We ran HSE06 on the (110) surface of Ti3Ru (space group P4/mmm) (4.3 Å film) (remark: doubtful: it includes the strain energy of another functional's geometry) and found that its surface energy γ is 2.0 J/m^2. We ran PBEsol on neutral In on the Sb site (next to 1 Al and 3 In) in In3Al3P4Sb2 (space group P1) (24 atoms per supercell, pure elements as reference) and found that its energy of formation is 1.5 eV. When the (110) TiIrZnGa surface (space group F-43m) (8.6 Å thick film) is calculated with MACE-MPA-0 (machine-learned potential), the surface energy γ is 1.3 J/m^2. We ran r2SCAN on a sheet of MoO2Cl2 (space group Cc) (1 layer) and found that its ionization potential (IP) is 8.4 eV. When RbKGa2H2 (space group Cm) is calculated with SOGGA, the enthalpy of mixing ΔH_mix from the R-3m end members KGaH and RbGaH is 1.995 meV per atom. We ran LDA on Mn2ZnAl (space group P4/mmm) and found that its total magnetic moment per atom is 1.3 Bohr magnetons per atom. When Pd6CdGa (space group P-6m2) is calculated with PBEsol, the D_calc is 11.38 g/cc, the mean nearest-neighbour (NN) spacing is 2.750 Å, the length of lattice vector a is 5.553 Å, the lattice parameter c is 4.484 Å, the mean interatomic distance between cadmium and its 12 nearest neighbouring atoms is 2.771 Å and the mean interatomic distance between gallium and its 12 nearest neighbouring atoms is 2.762 Å. When the (110) surface of Sr2MgZn (space group P4/mmm) (8.2 Å film) is calculated with LDA (remark: doubtful: it includes the strain energy of another functional's geometry), the surface energy γ is 0.6 J/m^2.